Simulation summary

According to DFT (PBEsol), the band of the free S-H stretch of weakly hydrogen-bonded SH2 bonded to Zn (one mode per cell) at the reacting site after the step S-H* + HfCl4 → S-HfCl3* + HCl on (110) face of zinc-blende ZnS covered with one H2S per outermost zinc atom, with one in three molecules dissociated into SH and H (1.2 nm² cell) (remark: not checked against measurements; the product may have lower forms) has an IR intensity per cell with the field normal to the surface of 0.3 km/mol.
At the rev-vdW-DF2 level, the band of the bend of CH bonded to two C (the 5th highest in wavenumber of 8 such; 2 modes per cell) at the reacting site after the step aniline → NHPh* + H* (aniline dissociates at a bond to H) on bare Cu(111) (0.9 nm² cell) (remark: not checked against measurements; the product may have lower forms) shows an IR intensity per cell with the field normal to the surface of 0.1 km/mol.
At the DFT (PBEsol) level, the band of the O-H stretch of hydrogen-bonded OH bonded to Ga (one mode per cell) at the reacting site after the step O-H* + Si(OEt)4 → O-Si(OEt)3* + EtOH on a-InGaZnO4 surface at a coverage of 6.9 OH/nm² (1.2 nm² cell) (remark: not checked against measurements; one small patch, and a learned potential made the glass; the product may have lower forms) shows an IR intensity per cell with the field normal to the surface of 110 km/mol.
According to r²SCAN+rVV10, the band of the bend of NH bonded to C and Hf (the lower in wavenumber of 2 such; one mode per cell) at the reacting site after the step O-HfCl3* + MeNH2 → O-HfCl2(NHMe)* + HCl (earlier: HfCl4 binds at O-H and loses Cl as HCl) on α-cristobalite SiO2(101) with 4.9 single silanols per nm² (1.6 nm² cell) (remark: not checked against measurements; the product may have lower forms; less sure, as it couples to atoms that were held) has an IR intensity per cell with the field normal to the surface of 26 km/mol.
According to rev-vdW-DF2, the band of the Hf-Cl stretch of Cl bonded to Hf (the lower in wavenumber of 2 such; one mode per cell) at the reacting site after the step HfCl4 → HfCl3* + Cl* on bare In2O3(111) in the bixbyite structure (1.8 nm² cell) (remark: not checked against measurements; the product may have lower forms) has an IR intensity per cell with the field normal to the surface of 23 km/mol.
At the r²SCAN+rVV10 level, the band of the symmetric Ru-O stretch of O bonded to Hf and two Ru (one mode per cell) at the reacting site after the step HfCl4 → HfCl3* + Cl* on Ru(0001) with hcp-site O at one-quarter-monolayer coverage in a (2×2) arrangement (1.0 nm² cell) (remark: not checked against measurements; the product may have lower forms) shows an IR intensity per cell with the field normal to the surface of 21 km/mol.
At the r²SCAN+rVV10 level, the band of the symmetric C-H stretch of CH3 bonded to Ga (2 modes per cell) at the reacting site after the step GaMe3 → GaMe2* + Me* on bare Ir(111) (1.0 nm² cell) (remark: not checked against measurements; the product may have lower forms) shows an IR intensity per cell with the field normal to the surface of 8.3 km/mol.
According to r²SCAN+rVV10, the band of the antisymmetric Ga-N stretch of N bonded to three Ga and Mo (mixed with the Ga-N stretch of N bonded to three Ga and Mo; the 2nd highest in wavenumber of 3 such; one mode per cell) at the reacting site after the step MoO2Cl2 → MoO2Cl* + Cl* on GaN(10-10) (bare) (1.0 nm² cell) (remark: not checked against measurements; the product may have lower forms) has an IR intensity per cell with the field normal to the surface of 22 km/mol.
At the r²SCAN+rVV10 level, the band of the symmetric N-H stretch of hydrogen-bonded NH2 bonded to Si (one mode per cell) at the reacting site after the step N-H* + RuCp2 → N-Ru(C5H5)* + CpH on β-Si3N4(0001) surface terminated with 6.0 NH2 and 6.0 NH per nm² (1.5 nm² cell) (remark: not checked against measurements; the product may have lower forms) shows an IR intensity per cell with the field normal to the surface of 5.0 km/mol.
According to rev-vdW-DF2, the band of the rock of CH3 bonded to three Mo (the higher in wavenumber of 2 such; one mode per cell) at the reacting site after the step InMe3 → InMe2* + Me* on adsorbate-free Mo(110) (1.1 nm² cell) (remark: not checked against measurements; the product may have lower forms) has an IR intensity per cell with the field normal to the surface of 0.0 km/mol.
At the rev-vdW-DF2 level, the band of the symmetric Si-C stretch of CH3 bonded to Si (one mode per cell) at the reacting site after the step Si-H* + SiMe3(NMe2) → Si-SiMe3* + HNMe2 on H/Si(110) at 1 ML coverage (one H atop each surface Si) (1.3 nm² cell) (remark: not checked against measurements; the product may have lower forms) shows an IR intensity per cell with the field normal to the surface of 5.6 km/mol.
According to DFT (PBEsol), the band of the antisymmetric N-C stretch of CH3 bonded to N (mixed with the rock of CH3 bonded to N; 3 modes per cell) at the reacting site after the step C-H* + Hf(NMe2)4 → C-Hf(NMe2)3* + HNMe2 on diamond(111) with one C–H bond at each surface C atom (0.9 nm² cell) (remark: not checked against measurements; the product may have lower forms) has an IR intensity per cell with the field normal to the surface of 4.9 km/mol.
At the rev-vdW-DF2 level, the band of the antisymmetric Hf-O stretch of O bonded to three Hf and Ti (mixed with the Hf-O stretch of O bonded to Hf and Ti; Ti-O stretch of O bonded to three Hf and Ti; one mode per cell) at the reacting site after the step O-H* + TiCl4 → O-TiCl3* + HCl on hydroxylated (-111)-oriented monoclinic HfO2 surface with 2.3 × 10¹⁴ terminal and 2.3 × 10¹⁴ bridging OH per cm² (1.3 nm² cell) (remark: not checked against measurements; the product may have lower forms; less sure, as it couples to atoms that were held) shows an IR intensity per cell with the field normal to the surface of 0.2 km/mol.
According to rev-vdW-DF2, the band of the skeletal bend at CH bonded to two C (mixed with the skeletal bend at C bonded to two C and Si; the 4th highest in wavenumber of 4 such; one mode per cell) at the reacting site after the step O-H* + SiPh(OMe)3 → O-SiPh(OMe)2* + MeOH on (0001)-oriented α-Al2O3 with a hydroxylated surface (15.3 bridging OH sites/nm²) (1.4 nm² cell) (remark: not checked against measurements; the product may have lower forms) has an IR intensity per cell with the field normal to the surface of 0.1 km/mol.
At the rev-vdW-DF2 level, the band of the symmetric C-H stretch of CH3 bonded to O (one mode per cell) at the reacting site before the step OMe* + H* → MeOH (earlier: MeOH dissociates at a bond to H) on adsorbate-free Rh(111) (1.0 nm² cell) (remark: not checked against measurements) shows an IR intensity per cell with the field normal to the surface of 20 km/mol.
According to rev-vdW-DF2, the band of the Al-N stretch of NH2 bonded to Al (mixed with the rock of NH2 bonded to Al; motion of the slab's own bonds; 4 modes per cell) at the reacting site before the step N-H* + Hf(NEtMe)4 → N-Hf(NEtMe)3* + HNEtMe on saturated AlN(10-10) with one Al–NH2 bond per topmost Al and one N–H bond per topmost N (0.9 nm² cell) (remark: not checked against measurements) has an IR intensity per cell with the field normal to the surface of 63 km/mol.